Relaxed structures from a DFT study of an O vacancy in a stack of monoclinic HfO2(001) between Ti3AlC(001) electrodes

They can include metastable forms and reference structures, such as a clean host or a free molecule. Learned potentials proposed many of the starting structures, and made any amorphous part.

A periodic cell (Al24C16Hf60O119Ti56, net moment 3.4 μB), relaxed in HSE06:
275
Lattice="11.465 0 0 0.1213 11.555 0 -0.1703 -0.0264 27.0617" pbc="T T T"
Al 5.243 0.05 0.027
Ti 5.611 3.13 0.008
Al 8.383 8.829 0.03
Al 10.981 0.023 0.063
Ti 2.577 6.075 0.056
Al 8.267 3.108 0.231
Al 5.406 5.797 0.233
Al 2.524 8.808 0.193
Ti 1.053 1.581 1.836
Ti 6.855 10.222 1.815
Ti 3.882 1.577 1.857
Ti 1.09 4.422 1.883
Ti 9.704 7.316 1.941
C 2.439 0.123 1.988
C 8.188 0.11 2.035
Ti 6.728 1.519 2.009
Ti 9.644 1.546 2.046
Ti 3.9 4.407 2.039
Ti 6.885 7.376 1.992
C 5.408 8.771 2.007
C 11.146 8.776 2.048
Ti 9.695 10.2 1.985
Ti 4.028 10.255 2.01
C 5.355 3 2.079
C 11.087 2.994 2.056
Ti 9.718 4.486 2.123
C 2.516 5.882 2.105
C 8.258 5.89 2.095
Ti 1.046 7.277 2.056
Ti 3.977 7.313 2.135
Ti 1.116 10.235 2.08
Ti 6.805 4.457 2.231
Ti 8.094 0.021 4.097
Al 5.317 0.104 4.108
Al 11.051 0.131 4.089
Ti 2.517 0.224 4.074
Ti 5.242 2.899 4.147
Al 2.48 2.989 4.122
Al 8.237 2.977 4.15
Ti 11.209 3.054 4.141
Ti 11.054 8.691 4.129
Al 2.553 8.765 4.113
Al 8.271 8.772 4.123
Ti 5.518 8.862 4.102
Ti 2.419 5.764 4.167
Al 5.381 5.899 4.164
Al 11.115 5.88 4.173
Ti 8.328 5.989 4.213
Ti 1.114 10.22 6.038
Ti 9.654 1.527 6.139
Ti 3.972 7.327 6.147
C 2.453 0.108 6.16
C 8.19 0.099 6.174
C 5.369 2.981 6.211
C 11.078 2.995 6.227
Ti 6.814 4.426 6.161
C 5.412 8.774 6.173
C 11.134 8.764 6.227
Ti 9.693 10.182 6.166
Ti 4.045 10.268 6.191
Ti 6.71 1.474 6.257
Ti 1.083 1.6 6.269
Ti 3.893 4.398 6.255
Ti 9.715 4.485 6.285
C 2.521 5.887 6.263
Ti 1.043 7.279 6.276
Ti 6.867 7.359 6.298
Ti 6.861 10.207 6.348
Ti 3.9 1.546 6.373
C 8.238 5.891 6.357
Ti 9.679 7.339 6.436
Ti 1.078 4.43 6.461
Al 8.238 2.899 8.035
Al 2.546 8.882 8.001
Al 11.031 0.03 8.055
Al 5.364 5.833 8.127
Ti 5.357 8.591 8.241
Ti 2.254 -0.008 8.257
Al 5.296 0.074 8.335
Ti 8.275 0.161 8.269
Al 2.59 3.067 8.277
Ti 5.359 3.095 8.297
Al 11.075 5.864 8.264
Ti 11.31 8.957 8.337
Ti 11.09 2.753 8.357
Ti 2.611 6.151 8.409
Al 8.375 8.944 8.382
Ti 8.206 5.492 8.508
O 3.53 3.238 9.922
O 2.463 0.712 9.998
O 10.435 5.843 10.003
O 8.069 0.974 10.128
O 5.761 8.29 10.106
O 0.226 2.358 10.305
O 11.27 8.603 10.267
O 5.277 11.456 10.292
O 2.541 6.721 10.426
O 7.612 4.858 10.515
Hf 6.424 6.45 10.872
Hf 1.813 8.535 10.867
Hf 4.076 1.575 10.961
Hf 10.981 4.105 10.976
Hf 7.74 2.873 11.082
Hf 8.828 10.977 11.089
Hf 0.86 0.636 11.232
Hf 3.222 4.957 11.205
Hf 10.168 7.346 11.369
Hf 5.444 9.769 11.379
O 5.829 2.484 11.569
O 8.149 7.275 11.621
O 10.408 0.102 11.732
O 1.256 4.673 11.722
O 3.499 9.385 11.678
O 9.605 3.104 12.136
O 5.109 5.387 12.08
O 7.367 10.051 12.235
O 2.755 0.774 12.414
O 0.581 7.611 12.407
O 3.556 3.187 12.548
O 1.257 10.177 12.467
O 8.123 0.897 12.65
O 10.436 5.573 12.615
O 5.866 7.854 12.633
O 9.733 8.737 12.924
O 0.491 1.683 13.02
O 7.392 3.872 13.047
O 2.891 6.079 13.11
O 5.117 10.83 13.164
Hf 5.425 3.541 13.449
Hf 9.976 1.241 13.512
Hf 7.743 8.2 13.488
Hf 3.096 10.468 13.514
Hf 0.905 5.833 13.56
Hf 9.084 4.546 13.889
Hf 4.556 6.861 13.916
Hf 0.025 9.187 13.898
Hf 6.906 11.512 13.943
Hf 2.252 2.233 13.96
O 5.829 1.736 14.277
O 1.328 4.019 14.338
O 8.246 6.397 14.283
O 3.596 8.634 14.299
O 10.595 11.017 14.338
O 10.001 2.882 14.842
O 5.464 5.17 14.834
O 0.921 7.482 14.94
O 7.805 9.811 14.872
O 3.117 0.52 14.96
O 8.489 0.805 15.198
O 3.915 3.112 15.174
O 10.849 5.417 15.237
O 6.285 7.742 15.196
O 1.679 10.039 15.162
O 8.067 4.258 15.708
O 10.375 8.836 15.675
O 1.162 1.898 15.76
O 3.565 6.569 15.791
O 5.917 11.212 15.803
Hf 4.795 1.424 16.137
Hf 0.258 3.735 16.144
Hf 7.159 6.061 16.127
Hf 2.589 8.338 16.147
Hf 9.496 10.672 16.123
Hf 8.54 2.453 16.535
Hf 1.65 0.105 16.579
Hf 3.98 4.736 16.557
Hf 10.894 7.063 16.555
Hf 6.328 9.369 16.563
O 6.538 2.164 16.905
O 1.965 4.48 16.923
O 4.321 9.099 16.916
O 8.899 6.692 16.979
O 11.231 11.329 16.956
O 10.423 2.776 17.489
O 5.884 5.031 17.506
O 1.305 7.302 17.544
O 8.225 9.653 17.521
O 3.544 0.393 17.552
O 8.85 0.569 17.782
O 4.269 2.85 17.776
O 6.635 7.487 17.802
O 2.066 9.768 17.83
O 1.278 1.113 18.401
O 8.173 3.498 18.353
O 3.635 5.707 18.419
O 10.52 8.128 18.358
O 5.96 10.343 18.42
Hf 6.175 3.157 18.733
Hf 10.735 0.823 18.753
Hf 1.601 5.44 18.774
Hf 8.52 7.777 18.782
Hf 3.962 10.072 18.785
Hf 3.023 1.815 19.188
Hf 9.915 4.179 19.152
Hf 5.358 6.469 19.192
Hf 0.782 8.751 19.209
Hf 7.7 11.09 19.18
O 6.649 1.344 19.541
O 2.025 3.581 19.517
O 4.368 8.237 19.553
O 11.369 10.588 19.62
O 9.077 6.028 19.671
O 10.779 2.491 20.052
O 3.904 0.138 20.156
O 6.283 4.776 20.165
O 1.673 7.085 20.151
O 8.588 9.409 20.161
O 9.269 0.403 20.371
O 4.709 2.731 20.354
O 0.149 5.029 20.418
O 7.044 7.348 20.412
O 2.48 9.638 20.54
O 8.821 3.854 20.953
O 11.151 8.414 21.012
O 6.659 10.804 21.006
O 1.965 1.48 21.072
O 4.372 6.171 21.052
Hf 5.55 1.01 21.345
Hf 1.019 3.303 21.332
Hf 7.939 5.654 21.437
Hf 3.412 7.938 21.435
Hf 10.295 10.28 21.4
Hf 9.239 2.047 21.724
Hf 4.867 4.322 21.802
Hf 0.234 6.642 21.828
Hf 7.114 8.993 21.836
Hf 2.483 11.227 21.92
O 2.818 3.941 22.119
O 7.29 1.646 22.239
O 5.1 8.734 22.219
O 0.522 10.898 22.369
O 11.128 2.317 22.544
O 9.739 5.973 22.514
O 2.109 6.867 22.683
O 4.25 0.036 22.786
O 6.687 4.655 22.838
O 9.071 9.232 22.774
O 9.572 0.226 22.939
O 5.043 2.454 22.909
O 7.442 7.192 22.962
O 0.57 4.728 23.101
O 2.854 9.336 23.302
O 8.864 3.141 23.584
O 11.331 7.757 23.62
O 4.435 5.327 23.656
O 6.789 10.08 23.67
O 1.949 0.71 23.848
Hf 2.503 4.884 23.924
Hf -0.058 0.816 23.954
Hf 6.977 2.544 24.113
Hf 9.313 7.37 24.078
Hf 4.812 9.795 24.11
Hf 3.772 1.585 24.343
Hf 10.386 4.197 24.262
Hf 6.127 6.204 24.437
Hf 8.658 10.674 24.385
Hf 1.618 8.136 24.501
O 5.316 7.998 24.894
O 7.624 0.809 24.976
O 2.652 3.215 25.017
O 11.161 2.534 25.091
O 8.092 6.102 25.1
O 2.223 6.383 25.197
O 5.351 2.373 25.324
O 10.584 11.222 25.303
O 9.019 8.872 25.413
O 4.306 11.444 25.409
Al 10.847 5.794 26.938
Ti 5.155 8.509 26.929
Ti 2.498 11.456 26.948
Ti 7.886 0.378 27.005
Al 2.391 3.03 26.96
Ti 10.864 3.007 26.979
Ti 7.931 5.701 27.021
Ti 11.049 8.717 27.028

A periodic cell (Al24C16Hf60O119Ti56, net moment 1.9 μB), relaxed in HSE06:
275
Lattice="11.465 0 0 0.1213 11.555 0 -0.1703 -0.0264 27.0617" pbc="T T T"
Al 5.244 0.047 0.029
Ti 5.613 3.128 0.009
Al 8.384 8.833 0.032
Al 10.982 0.024 0.063
Ti 2.588 6.082 0.054
Al 8.271 3.106 0.226
Al 5.413 5.799 0.234
Al 2.536 8.814 0.187
Ti 1.056 1.583 1.831
Ti 6.857 10.223 1.822
Ti 3.884 1.582 1.858
Ti 1.095 4.424 1.874
Ti 9.711 7.317 1.937
C 2.442 0.124 1.993
C 8.19 0.11 2.04
Ti 6.732 1.522 2.007
Ti 9.649 1.548 2.045
Ti 3.904 4.409 2.037
Ti 1.051 7.281 2.05
Ti 6.889 7.376 2.002
C 5.412 8.77 2.012
C 11.15 8.78 2.048
Ti 9.7 10.202 1.986
Ti 4.032 10.257 2.018
C 5.359 3.004 2.082
C 11.091 2.997 2.051
Ti 9.724 4.487 2.109
C 2.52 5.884 2.102
C 8.265 5.891 2.089
Ti 3.98 7.314 2.143
Ti 1.12 10.238 2.075
Ti 6.809 4.46 2.228
Ti 8.095 0.028 4.102
Al 5.319 0.11 4.114
Al 11.054 0.134 4.091
Ti 2.521 0.229 4.077
Al 2.482 2.994 4.124
Al 8.24 2.981 4.149
Ti 11.207 3.057 4.138
Ti 11.057 8.687 4.127
Al 2.553 8.768 4.114
Al 8.277 8.772 4.131
Ti 5.518 8.869 4.107
Ti 5.247 2.902 4.15
Ti 2.421 5.77 4.166
Al 5.386 5.898 4.168
Al 11.119 5.879 4.17
Ti 8.343 5.98 4.207
Ti 1.119 10.222 6.042
Ti 9.651 1.534 6.139
Ti 3.968 7.335 6.146
C 2.453 0.114 6.164
C 8.19 0.101 6.179
C 5.371 2.985 6.22
C 11.078 3 6.226
Ti 6.819 4.428 6.163
C 5.415 8.777 6.18
C 11.137 8.771 6.226
Ti 9.694 10.185 6.171
Ti 4.048 10.275 6.193
Ti 6.71 1.477 6.262
Ti 1.08 1.602 6.264
Ti 3.9 4.405 6.263
Ti 9.712 4.487 6.295
C 2.521 5.89 6.264
C 8.243 5.894 6.349
Ti 1.047 7.285 6.275
Ti 6.872 7.361 6.294
Ti 3.902 1.552 6.378
Ti 9.688 7.339 6.432
Ti 6.863 10.209 6.357
Ti 1.075 4.436 6.451
Al 8.232 2.907 8.035
Al 2.547 8.885 8.004
Al 11.03 0.036 8.055
Al 5.373 5.84 8.119
Ti 5.352 8.596 8.246
Ti 2.252 -0.006 8.259
Al 5.297 0.078 8.342
Ti 8.277 0.164 8.276
Al 2.571 3.067 8.273
Ti 5.314 3.103 8.313
Al 11.086 5.873 8.261
Ti 11.31 8.965 8.338
Ti 11.081 2.762 8.357
Ti 2.63 6.149 8.408
Al 8.375 8.941 8.387
Ti 8.239 5.526 8.519
O 3.54 3.239 9.913
O 2.461 0.719 9.997
O 10.417 5.843 9.996
O 8.062 0.968 10.136
O 5.772 8.29 10.106
O 0.223 2.361 10.307
O 11.276 8.602 10.264
O 5.276 11.45 10.297
O 2.549 6.721 10.424
O 7.599 4.845 10.515
Hf 6.424 6.448 10.876
Hf 1.815 8.534 10.868
Hf 4.077 1.572 10.958
Hf 10.973 4.107 10.975
Hf 7.742 2.866 11.092
Hf 8.829 10.97 11.09
Hf 0.858 0.64 11.231
Hf 3.218 4.955 11.205
Hf 10.163 7.351 11.362
Hf 5.445 9.765 11.384
O 5.829 2.482 11.573
O 8.146 7.263 11.633
O 10.408 0.102 11.733
O 1.251 4.675 11.717
O 3.499 9.385 11.678
O 9.605 3.104 12.14
O 5.105 5.387 12.081
O 7.366 10.05 12.239
O 2.753 0.772 12.414
O 0.577 7.609 12.404
O 3.552 3.186 12.546
O 1.257 10.173 12.468
O 10.431 5.574 12.612
O 5.864 7.851 12.633
O 8.122 0.897 12.654
O 9.73 8.742 12.918
O 0.489 1.682 13.022
O 7.389 3.87 13.05
O 2.887 6.078 13.108
O 5.116 10.828 13.167
Hf 9.976 1.239 13.515
Hf 5.422 3.538 13.451
Hf 7.742 8.198 13.49
Hf 3.094 10.467 13.514
Hf 0.9 5.832 13.558
Hf 9.083 4.546 13.89
Hf 4.552 6.858 13.916
Hf 0.024 9.186 13.895
Hf 6.906 11.51 13.944
Hf 2.251 2.231 13.96
O 5.827 1.734 14.277
O 1.324 4.018 14.337
O 8.247 6.397 14.287
O 3.593 8.632 14.297
O 10.595 11.015 14.34
O 10 2.881 14.844
O 5.462 5.168 14.834
O 0.919 7.48 14.939
O 7.805 9.81 14.874
O 3.116 0.519 14.961
O 8.489 0.803 15.2
O 3.914 3.111 15.173
O 10.848 5.416 15.235
O 6.283 7.742 15.196
O 1.677 10.037 15.162
O 8.065 4.257 15.708
O 10.371 8.832 15.673
O 1.161 1.898 15.762
O 3.563 6.567 15.791
O 5.917 11.211 15.805
Hf 4.794 1.423 16.137
Hf 0.257 3.733 16.143
Hf 7.157 6.06 16.128
Hf 2.588 8.337 16.146
Hf 9.495 10.67 16.124
Hf 8.539 2.453 16.535
Hf 1.648 0.103 16.579
Hf 3.979 4.735 16.557
Hf 10.893 7.062 16.553
Hf 6.327 9.367 16.563
O 6.537 2.162 16.905
O 1.965 4.477 16.924
O 4.319 9.098 16.915
O 8.897 6.69 16.98
O 11.23 11.326 16.956
O 10.422 2.775 17.489
O 5.883 5.029 17.507
O 1.302 7.301 17.543
O 8.224 9.651 17.521
O 3.543 0.391 17.552
O 8.849 0.566 17.782
O 4.268 2.848 17.776
O 6.633 7.485 17.802
O 2.064 9.767 17.829
O 1.277 1.11 18.401
O 8.172 3.497 18.353
O 3.633 5.706 18.419
O 10.518 8.128 18.356
O 5.959 10.34 18.421
Hf 6.174 3.155 18.734
Hf 10.734 0.822 18.752
Hf 1.6 5.438 18.773
Hf 8.519 7.776 18.78
Hf 3.962 10.069 18.785
Hf 3.022 1.812 19.188
Hf 9.915 4.178 19.151
Hf 5.357 6.467 19.192
Hf 0.78 8.75 19.207
Hf 7.699 11.088 19.179
O 6.648 1.342 19.54
O 2.026 3.579 19.517
O 4.365 8.234 19.552
O 11.369 10.587 19.62
O 9.077 6.028 19.673
O 10.777 2.491 20.05
O 1.671 7.084 20.149
O 3.905 0.136 20.155
O 6.283 4.774 20.166
O 8.587 9.407 20.16
O 9.268 0.401 20.37
O 4.709 2.73 20.354
O 0.15 5.028 20.416
O 7.041 7.345 20.412
O 2.479 9.637 20.54
O 8.822 3.853 20.951
O 11.149 8.411 21.01
O 6.657 10.802 21.005
O 1.966 1.477 21.073
O 4.369 6.168 21.051
Hf 5.549 1.008 21.345
Hf 1.018 3.301 21.333
Hf 7.939 5.652 21.438
Hf 3.41 7.934 21.434
Hf 10.296 10.28 21.4
Hf 9.24 2.046 21.724
Hf 4.866 4.32 21.802
Hf 0.234 6.639 21.826
Hf 7.115 8.992 21.832
Hf 2.481 11.225 21.92
O 2.817 3.938 22.119
O 7.29 1.644 22.238
O 5.099 8.73 22.217
O 0.521 10.896 22.371
O 11.13 2.307 22.539
O 9.739 5.968 22.517
O 2.107 6.863 22.681
O 4.248 0.033 22.784
O 6.686 4.653 22.838
O 9.07 9.231 22.771
O 9.572 0.225 22.936
O 5.043 2.45 22.908
O 7.444 7.192 22.962
O 0.568 4.724 23.097
O 2.853 9.332 23.303
O 8.865 3.139 23.581
O 11.329 7.756 23.617
O 4.435 5.325 23.656
O 6.786 10.081 23.664
O 1.95 0.705 23.852
Hf 2.501 4.88 23.923
Hf -0.058 0.816 23.957
Hf 6.977 2.542 24.11
Hf 9.315 7.371 24.079
Hf 4.812 9.791 24.104
Hf 3.774 1.579 24.348
Hf 10.379 4.208 24.262
Hf 6.129 6.204 24.435
Hf 8.654 10.675 24.381
Hf 1.616 8.132 24.503
O 5.328 8.002 24.898
O 7.62 0.808 24.977
O 2.654 3.213 25.015
O 11.16 2.541 25.082
O 8.099 6.086 25.09
O 2.223 6.378 25.194
O 5.352 2.38 25.323
O 10.569 11.23 25.305
O 9.004 8.873 25.407
O 4.326 11.437 25.405
Al 10.855 5.797 26.931
Ti 5.166 8.506 26.937
Ti 2.487 11.477 26.942
Ti 7.89 0.373 27.007
Al 2.396 3.03 26.953
Ti 10.871 3.008 26.972
Ti 7.935 5.701 27.016
Ti 11.057 8.72 27.025
